Task: estimate the r2SCAN+rVV10 result for monoclinic Al1 Au1 Te1 in C2/m (at T = 300 K).
Answer: median MFP of heat-carrying phonons 40 nm, median speed of heat-carrying phonons 1.7 km s⁻¹ and median lifetime of the phonons responsible for heat conduction 22 ps

Task: estimate the r2SCAN+rVV10 result for Tl2SiS3 in P-1 (at 300 K).
Answer: lattice contribution to the thermal conductivity 0.45 W m-1 K-1, lattice thermal conductivity κ_pure of isotopically pure material 0.45 W m-1 K-1, lattice thermal conductivity at a grain size of 100 nm 0.40 W m-1 K-1, thermal diffusivity of the lattice 0.31 mm²/s, volumetric heat capacity at constant volume 1.44 MJ/(m³ K) and mode-heat-capacity-weighted average anharmonic linewidth as a percentage of frequency 6.2

Task: estimate the r2SCAN + spin-orbit coupling result for mobile holes (h⁺) in orthorhombic Ge1 Ru1 Ti1 in Ima2 (remark: The undoped crystal's own electrons and holes change the coefficient by 10 μV/K or more up to 10²¹ per cm³ at 300 K, up to 10²¹ at 600 K and up to 10²¹ at 900 K, and the second set's often at heavier doping and lower temperature too. Those values, of which some even have their sign reversed, hang on the overlap, and on giving electrons and holes the same relaxation time. HSE06 gives these bands no gap).
Answer: maximum power factor divided by relaxation time at room temperature 0.017 ×10¹⁰ W/(m K² s)

Task: estimate the r2SCAN+rVV10 result for monoclinic Ba1 Cl5 Gd1 in C2/c.
Answer: rms displacement u_rms of Cl along [100] at T = 298 K 0.119 Å, square root of the b-axis mean-square displacement of Cl at 298 K 0.124 Å and root mean square atomic displacement (Cl, ∥ c, 298 K) 0.126 Å

Q: What does r2SCAN+U give for Bi12FeO20 in I222?
A: The one-dimensional rms displacement of Bi atoms at 0 K is 0.034 Å, the one-dimensional rms displacement of Fe atoms at 0 K is 0.042 Å and the one-dimensional rms displacement of O atoms at 0 K is 0.064 Å.

Q: What does r²SCAN give for NiCr2Se4 in C2/m?
A: The magnetic moment per atom is 0.0 μB/atom.

Q: What does r²SCAN give for trigonal Al2 S14 Si1 Y6 in P3 (at T = 600 K)?
A: The κL along a in a single 100 nm grain is 0.89 W m-1 K-1, the grain-interior phonon thermal conductivity parallel to b at 100 nm grain size is 0.89 W m-1 K-1 and the κL along c in a single 100 nm grain is 0.94 W m-1 K-1.

Q: What does r²SCAN give for trigonal Cr1 O6 Sr1 Te1 in P-31c?
A: The mean atomic volume is 14 Å3/atom.

Task: estimate the r²SCAN result for CuGaGeTe4 in I-4.
Answer: refractive index for light polarized perpendicular to the c axis 3.614 and refractive index nc (E ∥ c) 3.585

Q: What does r2SCAN and r2SCAN+rVV10 give for Cu2As4S3Cl2 in P21/m?
A: The high-frequency relative permittivity is 6.58, the ionic dielectric constant is 2.28, the optical refractive index is 2.57, the birefringence δ is 0.227, the below-bandgap Fresnel reflectance is 0.193 and the electronic part of the polarisability (αel) is 37.8 Å³ per formula unit.

Q: What does HSE06 + spin-orbit coupling give for orthorhombic Bi1 Ga1 Se3 in Ama2?
A: The thermopower S (undoped, T = 900 K) is -310 uV/K.

Task: estimate the r²SCAN result for orthorhombic Ca1 Mg2 Se3 in Immm.
Answer: hole Fröhlich coupling constant 1.99, Eb (hole polaron) 68 meV, polaron-renormalized hole effective mass 0.89 m_0 and average LO phonon energy 33 meV